First-principles data

hybrid DFT (HSE06) gives a neutral rhodium vacancy defect (VRh) in SrRhGeSi2 [I4mm, no. 107] (25 atoms per supercell) a density of states within about 0.4 eV of the Fermi level of 0.311 states/eV per atom.

r²SCAN+D3(BJ)-ATM+SOC gives V substituting for Mo in TiMoAlN [P63mc] (1 in 8) a substitution energy of -1.26 eV.

PBEsol+SOC gives a lead dopant on a gallium site (PbGa) (site 2 of 2) in GaAlB2N4 [P3m1, no. 156] (Pb doping level: 25%) (remark: doubtful) a net spin moment of the cell of 0.419 μB, a largest spin moment on one atom of 0.103 μB and a largest orbital moment on one atom, in size of 0.000 μB.

HISS+SOC gives the (101) surface of ThCl4 [I41/a] (11.5 Å film) an ionization potential of 9.76 eV.

OFR2 predicts that a neutral nickel vacancy defect (VNi) in NiAu4Cu2 [I4/mmm, no. 139] (28-atom cell, chemical potentials of the pure elements) (remark: doubtful: it includes the strain energy of another functional's geometry) has a formation energy of 0.56 eV.

r²SCAN+D3(BJ) gives a silicon dopant on a phosphorus site (SiP) in trigonal bismuth(III) phosphate (1 of 6 replaced) a net spin moment of the cell of 1 μB and a largest spin moment on one atom of 0.117 μB.

DFT (r2SCAN) gives the (11-20) surface of SrPdP [P63/mmc] (6.1 Å film) a work function of 3.23 eV.

rev-vdW-DF2 gives a (100) slab of SrScSn (ca. 7 Å thick, in the ordered crystal's own setting) a density of states within about 0.2 eV of the Fermi level of 1.514 states/eV per atom.

SCAN+rVV10 predicts that a tungsten dopant on a scandium site (WSc) in ScZr2Fe [Pnma, no. 62] (W doping level: 25%) has a density of states within about 0.4 eV of the Fermi level of 1.055 states/eV per atom.

r²SCAN+rVV10 predicts that ordered PbSe0.4Te0.6(11-20) [R-3m, no. 166] (6.7 Å slab) has an ionization potential of 4.55 eV.

DFT (r2SCAN) predicts that InGa2N2As(010) [Imm2, no. 44] (5.4 Å slab) has a mean distance to the nearest neighbour of 2.078 Å, a distance between the film's outermost nuclei of 4.685 Å and a shortest distance between two atoms of 1.914 Å.

hybrid DFT (HSE06) gives the (100) surface of Hf3Al2 [P42/mnm] (15.0 Å film) a work function of 3.83 eV.

BEEF-vdW gives a sheet of NiBi2F8 [C2/m] (1 layer) (remark: not the ground state; doubtful: it includes the strain energy of another functional's geometry) a formation energy of -2.21 eV per atom.

r²SCANh predicts that a bismuth dopant on a tellurium site (BiTe) (site 2 of 2) in ordered BaSe0.25Te0.75 [Pmmm, no. 47] (1 of 12 replaced) has a calculated widest gap near the Fermi level of 0.985 eV, a net spin moment of the cell of 1 μB and a largest spin moment on one atom of 0.338 μB.

BEEF-vdW predicts that Ga4N3P(11-20) [R3m, no. 160] (6.7 Å slab) (remark: doubtful: it includes the strain energy of another functional's geometry) has a surface energy of 0.85 J/m².

r²SCAN+D3(BJ) gives the (010) surface of Cu2O3 [Fdd2] (8.9 Å film) (remark: doubtful: the gap is so narrow that the bands may be crossed or inverted) a calculated band gap of 0.14 eV.

HSEsol gives a (11-20) slab of KZrTe2 (ca. 8 Å thick, in the ordered crystal's own setting) a calculated band gap of 0.00 eV.

DFT (LDA) gives Sc6IrAs2(10-10) [P-62m, no. 189] (19.0 Å slab) a density of states within about 0.2 eV of the Fermi level of 1.202 states/eV per atom.

DFT-PBEsol predicts that Ti4SnTe8(001) [F-43m, no. 216] (5.6 Å slab) has an ionization potential of 4.67 eV.

DFT (r2SCAN) gives Ag2GaBS4(100) [I-4, no. 82] (8.2 Å slab) a surface energy of 0.65 J/m².

HSEsol gives Nb2Mo3 [R-3m, no. 166] a density of states within about 0.2 eV of the Fermi level of 0.428 states/eV per atom.

DFT (r2SCAN) predicts that a neutral Mn-on-V antisite in YMnVSi2 [I-4m2] (25-atom cell, from the pure elements) (remark: doubtful) has a formation energy of 0.06 eV.

hybrid DFT (HSE06) predicts that Ca2Pd6Sb(100) [C2/m, no. 12] (14.2 Å slab) has a calculated band gap of 0.00 eV.

hybrid DFT (HSE06) gives IrGa2O6(010) [Pnnm, no. 58] (10.3 Å slab) a calculated band gap of 0.00 eV.

PET-OMat-S (machine-learned potential) predicts that the (110) surface of IrNi5Zn4 [P4/mmm] (7.4 Å film) has a surface energy of 1.79 J/m².

HSE03 gives ordered Cd0.5Hg0.5Te(11-20) [P3m1, no. 156] (11.5 Å slab) a calculated band gap of 1.44 eV.

MS0 gives PtNi2B [Cmcm] a density of states within about 0.2 eV of the Fermi level of 0.562 states/eV per atom.

DFT-PBEsol predicts that the (010) surface of MgSiPAs [Cc] (4.1 Å film) has a surface energy of 0.68 J/m².

hybrid DFT (HSE06) gives a neutral fluorine vacancy defect (VF) (6-fold site) in Fr3LuF6 [I4/m, no. 87] (30-atom cell, chemical potentials of the pure elements) (remark: doubtful: it includes the strain energy of another functional's geometry) a formation energy of 6.37 eV.

mBEEF predicts that a vanadium dopant on a tungsten site in β-tungsten monoboride (1 of 14 replaced) (remark: doubtful: it includes the strain energy of another functional's geometry) has a substitution energy of -1.51 eV.

r²SCAN+D3(BJ) predicts that Sc2CF2 [P-3m1] has a mean electron effective mass of 0.63 electron masses.

HSE12 predicts that Rb3Ag3SbSe8 [P1, no. 1] (small pair separation) has a calculated widest gap near the Fermi level of 1.029 eV and a calculated gap between filled and empty levels of 1.029 eV.